gas-phase dissociative ionization e⁻ + GeH2(NMe2) → GeH2⁺ (as loosely held pieces) + NMe2 + 2 e⁻
functional: r2SCAN-D4//ωB97X-D3(BJ)
remark: not checked against measurements
0 K thermochemical limit for the reaction: 11.06 eV

gas-phase ion-pair formation e⁻ + AlMe2(iPr) → AlMe(iPr)⁺ + CH3⁻ + e⁻
functional: B2GP-PLYP-D3(BJ)//ωB97X-D3(BJ)
remark: not checked against measurements
0 K thermochemical limit for the reaction: 9.47 eV

the gas-phase dissociative electron attachment e⁻ + Sb(SiH3)3 → Sb(SiH3)2 + SiH3⁻
functional: r2SCAN-D4//ωB97X-D3(BJ)
remark: not checked against measurements
0 K thermochemical limit for the reaction: 1.10 eV

gas-phase DEA pathway of Al(OH)₃ with Al(OH)₂⁻ as the ionic fragment and OH as the neutral fragment
functional: CCSD(T)//ωB97X-D3(BJ)
remark: not checked against measurements
0 K thermochemical limit for the reaction: 4.10 eV

the gas-phase ion-pair formation e⁻ + RuCpEt(CO)2 → RuCpEt(CO)⁻ (rearranged) + CO⁺ + e⁻
functional: PBE0-D3(BJ)//ωB97X-D3(BJ)
remark: not checked against measurements
0 K thermochemical limit for the reaction: 14.94 eV

gas-phase DEA pathway of CF₃NF₂ with CF₃⁻ as the ionic fragment and NF₂ as the neutral fragment, parent molecule: pentafluoromethylamine
functional: r2SCAN-D4//ωB97X-D3(BJ)
remark: not checked against measurements
0 K thermochemical limit for the reaction: 0.85 eV

gas-phase dissociative ionization e⁻ + Fe(C2Me2)(CO)3 → Fe(C2Me2)(CO)2⁺ + CO + 2 e⁻, C2Me2: 2-butyne
functional: B2GP-PLYP-D3(BJ)//ωB97X-D3(BJ)
remark: not checked against measurements
0 K thermochemical limit for the reaction: 9.52 eV

gas-phase electron-impact dissociative ionization ZnCl(NC₄H₈) + e⁻ → NC₄H₈⁺ (rearranged) + ZnCl + 2e⁻, ligand: pyrrolidino
functional: ωB97M-V//ωB97X-D3(BJ)
remark: not checked against measurements
0 K thermochemical limit for the reaction: 7.98 eV

dipolar dissociation (DD) channel e⁻ + GeHBr₂ → Br⁻ + [GeHBr]⁺ + e⁻ (gas phase)
functional: r2SCAN-D4//ωB97X-D3(BJ)
remark: not checked against measurements
0 K thermochemical limit for the reaction: 8.01 eV

dipolar dissociation (DD) channel e⁻ + TaHF → H⁻ + [TaF]⁺ + e⁻ (gas phase)
functional: B2GP-PLYP-D3(BJ)//ωB97X-D3(BJ)
remark: not checked against measurements; a ground state's spin is unsure
0 K thermochemical limit for the reaction: 9.81 eV

gas-phase dissociative ionization e⁻ + Et2S2 → CH3CH2SSCH2 + CH3⁺ + 2 e⁻, parent molecule: diethyl disulfide
functional: B2GP-PLYP-D3(BJ)//ωB97X-D3(BJ)
remark: not checked against measurements
0 K thermochemical limit for the reaction: 13.25 eV

gas-phase dissociative ionization e⁻ + AlMe2(nPr) → AlMe2 + nPr⁺ (rearranged) + 2 e⁻
functional: ωB97M-V//ωB97X-D3(BJ)
remark: not checked against measurements
0 K thermochemical limit for the reaction: 10.50 eV

process PtOCl₂(g) + e⁻ → PtOCl(g) + Cl⁺(g) + 2e⁻
functional: PBE0-D3(BJ)//ωB97X-D3(BJ)
remark: not checked against measurements; a ground state's spin is unsure
0 K thermochemical limit for the reaction: 15.19 eV

gas-phase dissociative ionization e⁻ + SiH2(PMe3) → SiH2⁺ + PMe3 + 2 e⁻
functional: B2GP-PLYP-D3(BJ)//ωB97X-D3(BJ)
remark: not checked against measurements
0 K thermochemical limit for the reaction: 10.60 eV

gas-phase dissociative electron attachment e⁻ + GeH3Ph → GeH3⁻ + Ph
functional: r2SCAN-D4//ωB97X-D3(BJ)
remark: not checked against measurements
0 K thermochemical limit for the reaction: 1.86 eV

gas-phase dissociative ionization e⁻ + InCl2(StBu) → InCl2⁺ + StBu + 2 e⁻
functional: PBE0-D3(BJ)//ωB97X-D3(BJ)
remark: not checked against measurements
0 K thermochemical limit for the reaction: 10.99 eV